HSE06 with spin-orbit coupling predicts that CuHg2Be2GaTe6 (space group #4) has an excess of the least direct gap over the band gap by HSE06 with spin-orbit coupling of 0.00 eV and a narrowing of HSE06's band gap by spin-orbit coupling of 0.21 eV. DFT-r2SCAN gives ZnIn2GeN4 (space group #7) a density of 6.59 g/cm³, an energy above competing phases of 16 meV/atom and a cohesive energy of 3.85 eV/atom. DFT-r2SCAN predicts that the (010) surface of TiRu3O8 (space group Immm) has a work function of 5.96 eV. r2SCAN, with faces that a learned potential relaxed and DFT didn't gives NaZnSiO2(BO3) (space group #79) a formation energy of a 5 nm particle, from slabs that a learned potential relaxed and DFT didn't of -2.257 eV per atom. G0W0@r2SCAN predicts that Tl2HgCdInTa3O14 (space group #15) has a calculated band gap by G0W0 of 2.50 eV. r2SCAN+rVV10 gives Al2OTe2 (space group #164) a density of 3.97 g/cm³, an energy above competing phases of 142 meV/atom and a cohesive energy of 4.40 eV/atom. r2SCAN+rVV10 gives a neutral Se vacancy in LiAcMo6Se6S2 (space group P1) (Se-rich) a formation energy of 3.80 eV. DFT-r2SCAN gives Mg2ZnO3 (0 0 1) (space group #71) a surface energy of 1.01 J/m2. RPBE gives La5YIr3 (0 0 1) (space group #8) (slab: large) an adsorption energy of CO by RPBE of -0.88 eV. DFT-r2SCAN predicts that CoRuGa2 (2 1 0) (space group #225) has a surface energy of 1.99 J/m2. r2SCAN+U predicts that Li4Ni(PO4)2 (space group P21/c) (remark: the magnetic order is undecided) has a net magnetic moment of 0.00 μB/atom. r2SCAN+U predicts that Cu6PtO8 (space group #71) has a net magnetic moment of 0.00 μB/atom.